crystal; space group; case; functional; result
CeHf3O8; P1; self-trapped electron polaron; r2SCAN meta-GGA; "stabilisation energy of the self-trapped state 0.61 eV; trap level below the conduction band edge 1.22 eV; structural distortion energy ΔE_dist 0.61 eV; hopping energy barrier E_hop 0.19 eV"
V0.25Ti0.75O2; Pnma; random substitutional alloy; r2SCAN+U; average sphere-integrated spin moment magnitude per V atom 0.77 Bohr magnetons